Computed values

## Co2(CO)6(HC≡CtBu) adsorbed on the clean Pt(111) surface, coverage 0.94 per nm², intact
r²SCAN+rVV10 results
remark: the program warned about an electronic state; partly dissociated, with a bond stretched by over 18%; at best metastable, as a reacted form is lower in r2SCAN+rVV10
shortest Co(adsorbate)-Pt(surface) bond length: 2.73 Å
shortest C(adsorbate)-Pt(surface) bond length: 1.97 Å
maximum adsorption-induced Co–C bond length change: 1.569 Å
maximum change in Co–Co bond length upon adsorption: 0.274 Å
maximum adsorption-induced C–H bond length change: 0.067 Å

## AlN(101̄0) passivated with a single OH on every outermost Al and a single H on every outermost N, etch step *Al + *NH2 + HCl(g) → *Al-Cl + NH3(g) (HCl turning NH2 into NH3; once the site has reacted with 1 HCl), 0.93 nm² cell
r²SCAN+rVV10 results
remark: not checked against measurements; includes the relief of any strain from the step before; other bonds change too; the surface is metastable, as it has a lower form
reaction energy from separated reactants to separated products: 0.00 eV
adsorbed product complex energy with respect to the isolated reactants: -0.25 eV